Simulation summary

formula, symmetry, theory, remark, result, observed
Ir3 O8 W1, "Cmmm, No. 65", MACE-MPA-0 (machine-learned potential), without LO-TO splitting, top zone-centre optical mode 645 1/cm, -
tetragonal iron monosulfide, -, LDA, -, ΔEf -0.77 eV/atom, "FeS (troilite, α, P-62c): formation enthalpy -23.9 kcal/mol, or -0.518 eV/atom"